Computed values

Calculations on BiSb3SeTe5 (R3m) with HSE06+D3(BJ) (remark: doubtful: it includes the strain energy of another functional's geometry) yield a heat of formation of -0.17 eV per atom.

With MEAM (force field), we obtain for orthorhombic Co₄Ni (#71) ((100)-plane biaxial strain: +2.4%, cell clamped out of plane) an energy relative to the unstrained structure of 17.05 meV atom⁻¹ and a ⟨σ∥⟩ (tension positive) of 9.731 GPa.

Calculations on monoclinic GaScInN₃ (#10) with DFT-PBEsol yield a bulk modulus B of 158 GPa.

Calculations on Ti2TaGe3 (P2/m) with MACE-MPA-0 (machine-learned potential) yield a heat of formation of -0.25 eV per atom.

With DFT (r2SCAN), we obtain for tetragonal MgAg₂SiSe₄ (#121) (under uniaxial strain of -1.5% in the [001] direction) (remark: without LO-TO splitting) an ω_max(Γ) of 409 cm^-1.

Calculations on monoclinic NaAgO₂ (#15) with GW (G0W0@r2SCAN) yield a theoretical band gap of 3.13 eV.

With DFT-PBEsol, we obtain for orthorhombic Ta₂NiSi₂ (#71) a min. optical phonon freq. at Γ (imag. as negative) of 87.38 cm^-1.

With LC-ωPBE, we obtain for Mg2Sc2MoWO8 (C2/m) (+1.5% uniaxial strain along [010]) (remark: not the ground state) a min. optical phonon freq. at Γ (imag. as negative) of -137.4 cm^-1.